DFT results

Si(100)-(2×1) with two F atoms per dimer, one at each end, surface Si atom (bonded to 2 Si, and to C and Ga of the adsorbate; 1.2 Å below the adsorbate-free surface's top heavy atom) beside reacted GaMe3 (split into C2H6Ga (on Si) and CH3 (on Si)), adsorbed at an areal density of 0.85/nm²; r2SCAN ΔSCF on r2SCAN+rVV10 geometries (remark: its lab check passed, but had no case like this; other products may be lower); Si 2p3/2 binding energy (referenced to the vacuum level of the adsorbate-free surface, calibrated to one measured line): 105.18 eV; Si 2p3/2 binding energy shift relative to the substrate peak: -0.36 eV; initial-state Si 2p3/2 chemical shift referenced to the substrate signal: -0.65 eV; screening component of the substrate-referenced silicon 2p3/2 binding-energy shift: 0.29 eV
amorphous SiO₂ after drying, with 1.4 free OH/nm² and exposed, strained Si centers, surface Si atom (bonded to 4 O, and to N of the adsorbate; 1.5 Å below the adsorbate-free surface's top heavy atom) beside intact adsorbed trisilylamine, adsorbed at an areal density of 0.69/nm²; PBEsol ΔSCF on r2SCAN+rVV10 geometries (remark: its lab check passed, but had no case like this; one small patch, and a learned potential made the glass; the surface is metastable, as it has a lower form; at best metastable, as a reacted form is lower); Si 2p3/2 binding energy (referenced to the vacuum level of the adsorbate-free surface, calibrated to one measured line): 108.99 eV; Si 2p3/2 binding energy shift relative to the substrate peak: 0.42 eV